Simulation summary

GaN(0001), 3/4 OH- and 1/4 H2O-terminated at the surface Ga atoms, reaction O-H* + InMe3 → O-InMe2* + CH4 (first ligand exchange), 1.05 nm² cell / HSE06-D3(BJ)//r2SCAN+rVV10 (remark: not checked against measurements; other bonds change too; the polar slab has an unscreened field) / adsorption energy before reaction (negative if bound): -0.98 eV / reaction energy (from the separated reactants to the separated products): -2.12 eV / reaction energy (from the separated reactants to the adsorbed products, before desorption): -2.31 eV / desorption energy of the gaseous product: 0.19 eV